According to rev-vdW-DF2, N at a subsurface interstitial site of Sc-terminated ScSi(010) (axes c < a < b, the most weakly bound atom of an adsorbed layer of 10.3 N atoms/nm² (6 per cell), with the others left on the surface, most stable site 2.15 to 4.3 Å deep) (remark: a host atom moved far off its site) has a Δz of N from the topmost clean-surface atoms (positive outward) of -2.87 Å, a N–Si NN distance of 1.77 Å, a N–Sc NN distance of 2.02 Å, a distance from N to its nearest N neighbor in the adlayer of 4.30 Å and a Bader net atomic charge Q(N) of -2.03 e.

At the rev-vdW-DF2 level, an adatom of nitrogen on the TiSi(210) surface terminated by a mixed silicon–titanium layer (axes b < c < a, the most weakly bound atom of an adsorbed layer of 10.3 N atoms/nm² (10 per cell), with the others left on the surface, most stable site) (remark: the layer reconstructs the surface, and other reconstructions may be lower; metastable, as a structure with one of the layer's atoms under the surface lies lower) shows a Δz of N from the topmost clean-surface atoms (positive outward) of 0.27 Å, a N–Si NN distance of 1.79 Å, a N–Ti NN distance of 1.99 Å, a distance from N to its nearest N neighbor in the adlayer of 2.64 Å and a Bader net atomic charge Q(N) of -1.92 e.